{"compound": "amorphous InGaZnO4 (cooled at 270 K/ps)", "system": "In atom (bonded to 5 O; to 6 O without the defect; 2.43 Å from the defect) at an O vacancy (charge 0; the missing O was bonded to 1 In, 1 Ga and 1 Zn; nearest metals Ga at 1.6 Å, In at 2.4 Å, Zn at 2.5 Å, Zn at 2.8 Å and In at 3.0 Å)", "method": "HSE06 on r2SCAN geometries", "remark": "such values missed their lab check, which had only other elements; a learned potential made the glass; it may ionize in a larger cell; the sign means little, as η is near 1", "¹¹⁵In quadrupolar coupling constant C_Q [MHz]": 295}